1. Cr7Te8 (C2/m): PBEsol+DMFT largest lasting moment of a d shell in the paramagnet 3.743 μB, largest instantaneous moment of a d shell 3.917 μB
2. Co2Cu2In2BiSb (P1), P1 order with 50% unlike pairs: DFT (r2SCAN) density 9.736 g/cm³, mean distance to the nearest neighbour 2.578 Å, lattice constant a 6.571 Å, lattice constant b 6.611 Å, lattice constant c 9.505 Å
3. Co3Ir3Al5Ge (Cmm2): DFT (r2SCAN) density of states within about 0.4 eV of the Fermi level 0.226 states/eV per atom, spin polarisation near the Fermi level 42.65 %, largest spin moment on one atom 0.880 μB
4. Rb4F3Br (Pmmm): SOGGA11 electron effective mass 0.57 m_e
5. Ba3CaS4 (Pmma): DFT-PBEsol volume 29.7 Å³/atom
6. Pb3Si4C5 (P3m1): DFT (r2SCAN) density 6.510 g/cm³, mean distance to the nearest neighbour 1.983 Å, lattice constant a 3.196 Å, lattice constant c 22.90 Å, mean distance from the Pb site to its first shell of neighbours 2.933 Å
7. SiC2N4 (Pn-3m): WC computed smallest direct gap 3.991 eV
8. Sb4Se3 (R-3m): HSE06+D3(BJ) (remark: doubtful: it includes the strain energy of another functional's geometry) formation energy -0.16 eV/atom
9. Sc3N (R-3c), -0.5% biaxial strain in the (10-10) plane: DFT (r2SCAN) density of states within about 0.2 eV of the Fermi level 1.153 states/eV per atom, energy relative to the unstrained cell 0.572 meV/atom, mean in-plane stress, positive in tension -0.929 GPa
10. CaLaCo4As4 (P4/mmm): hybrid DFT (HSE06) magnetic moment 0.44 μB/atom
11. Bi2S2Te (I4/mmm): SevenNet-0 (machine-learned potential) formation energy -0.17 eV/atom
12. Zr3Ni4 (I4/mmm): MACE-MPA-0 (machine-learned potential) volume 15.9 Å³/atom
13. reidite (ZrSiO4), at 16 GPa: hybrid DFT (HSE06) onset of strong absorption (10 per μm) 6.510 eV, reflectance at 589 nm 10.25 %, refractive index at 589 nm 1.942, extinction coefficient at 589 nm 0.000, refractive index at 193 nm 2.406, extinction coefficient at 193 nm 0.085 [experiment: ZrSiO4 (zircon, I41/amd) at ambient pressure: refractive index 1.923 (at 589.3 nm, 293 K)]
14. Fe2Rh5Si (Pbam): optB88-vdW density of states within about 0.4 eV of the Fermi level 0.966 states/eV per atom, spin polarisation near the Fermi level -8.48 %, largest spin moment on one atom 3.087 μB
15. Al3PO7 (R3m): DFT (r2SCAN) formation energy -3.11 eV/atom
16. Cd2Zn3Se3Te2 (R3m), at 2 GPa: Stillinger-Weber (force field) volume 26.0 Å³/atom